Simulation summary

Q: What does r²SCAN give for wurtzite beryllium telluride?
A: The fixed-lattice temperature coefficient of the bandgap dE_g/dT around 300 K using r2SCAN phonons is -0.300 meV/K.

Task: estimate the r²SCAN result for ordered Rb0.5Li0.5O [C2/m].
Answer: fixed-lattice temperature coefficient of the bandgap dE_g/dT around 300 K using r2SCAN phonons -1.377 meV/K

Q: What does r²SCAN give for LiMgInTe3 [Cc]?
A: The fixed-lattice temperature coefficient of the bandgap dE_g/dT around 300 K using r2SCAN phonons is -0.811 meV/K.

Q: What does r²SCAN give for vaterite-type yttrium borate [C2/c]?
A: The fixed-lattice temperature coefficient of the bandgap dE_g/dT around 300 K using r2SCAN phonons is -0.701 meV/K.

Q: What does r²SCAN give for copper(I) perrhenate (CuReO4) [Cmcm]?
A: The fixed-lattice temperature coefficient of the bandgap dE_g/dT around 300 K using r2SCAN phonons is -0.203 meV/K.